Calculated properties

InGaZnO₄ in a low-density amorphous state at 5.53 g/cm³, O atom (bonded to 1 In, 1 Ga and 2 Zn; 3.92 Å from the defect) at an O vacancy holding one H (charge +1; as H on metal; the missing O was bonded to 3 Ga and 1 Zn; nearest metals Ga at 2.1 Å, Zn at 2.2 Å, Ga at 2.4 Å, Ga at 2.5 Å and Ga at 3.1 Å)
functional: r2SCAN
remark: such values missed their lab check; a learned potential made the glass; the structure isn't a minimum in HSE06
quadrupole coupling C_Q of ¹⁷O: -1.92 MHz
field-gradient asymmetry η: 0.87

amorphous oxide with a metal composition of In:Ga:Zn = 5:1:3, O atom (bonded to 1 In, 1 Ga and 2 Zn at 1.88 to 2.24 Å), defect-free, melt-quenched sample 1
functional: r2SCAN
remark: such values missed their lab check; a learned potential made the glass
quadrupole coupling C_Q of ¹⁷O: -3.13 MHz
field-gradient asymmetry η: 0.32

amorphous oxide with a metal composition of In:Ga:Zn = 1:1:2, O atom (bonded to 1 In, 1 Ga and 2 Zn; 3.37 Å from the defect) at interstitial H (charge -1; as a hydroxyl; nearest metals In at 2.5 Å, In at 2.6 Å, In at 2.8 Å, Zn at 2.8 Å and Ga at 3.0 Å)
functional: LAK on r²SCAN geometries
remark: such values missed their lab check; a learned potential made the glass; metals trap two of the electrons, and in HSE06 such forms are almost never as stable as charge +1; includes a lasting rearrangement of the glass
quadrupole coupling C_Q of ¹⁷O: 3.16 MHz

am-In₂O₃, O atom (bonded to 4 In at 2.10 to 2.27 Å), defect-free, melt-quenched sample 3
functional: r2SCAN
remark: such values missed their lab check; a learned potential made the glass
quadrupole coupling C_Q of ¹⁷O: 2.24 MHz
field-gradient asymmetry η: 0.79